DFT results

Task: estimate the DFT (LDA) result for Pd4Si (Cmmm).
Answer: density of states within about 0.4 eV of the Fermi energy 0.486 states/eV per atom

Task: estimate the DFT (r2SCAN) result for Ti2Ru3BiSb (R3m) (1 + 1 superlattice).
Answer: ΔH_f -0.43 eV per atom

Task: estimate the DFT (r2SCAN) result for Au3PdIn (P3m1, no. 156).
Answer: volume 19.8 Å³ per atom

Q: What does DFT (r2SCAN) give for BaCaMg4Sb4 (Cmmm, no. 65) (m/n superlattice, m = 1, n = 1)?
A: The ΔH_f is -0.79 eV per atom.

Task: estimate the SevenNet-l3i5 (machine-learned potential) result for Sr2AlInSn3 (Cm, no. 8) (m/n superlattice, m = 1, n = 1).
Answer: bulk modulus K 25 GPa

Q: What does hybrid DFT (HSE06) give for AlVO4 (Fd-3m, no. 227)?
A: The lattice parameter along the a axis is 8.046 angstrom, the mass per unit volume is 3.620 g/cm³, the average distance from each atom to its closest neighbor is 1.717 angstrom and the average distance from V to its 4 nearest neighbors is 1.704 angstrom.

Q: What does optPBE-vdW give for Zr2PdPtCu2In2 (P-4m2, no. 115) (m/n superlattice, m = 1, n = 1)?
A: The volume is 17.8 Å³ per atom.

Task: estimate the PET-OMat-S (machine-learned potential) result for V6GaNi (Pm-3, no. 200) (m/n superlattice, m = 1, n = 1).
Answer: bulk modulus K 172 GPa

Task: estimate the PET-OMAD-S (machine-learned potential) result for CsSrSb (P4/nmm).
Answer: volume 46.1 Å³ per atom

Task: estimate the DFT (r2SCAN) result for Ag8InSbBi2 (P-4m2, no. 115) (m/n superlattice, m = 1, n = 1).
Answer: density of states within about 0.4 eV of the Fermi energy 0.348 states/eV per atom

Task: estimate the AM05 result for CoIrAl2 (P4/mmm) (1 + 1 superlattice).
Answer: spin polarization P close to the Fermi level 5.76 % and largest on-site spin moment 0.176 Bohr magnetons

Q: What does SevenNet-l3i5 (machine-learned potential) give for Na2NiCuAs2 (P-6m2, no. 187)?
A: The modulus of rigidity (Hill average) is 13.57 GPa, the modulus of elasticity (Hill average) is 36.99 GPa, the c11 is 111.0 GPa, the c12 is 85.96 GPa, the c13 is 21.27 GPa and the c33 is 35.00 GPa.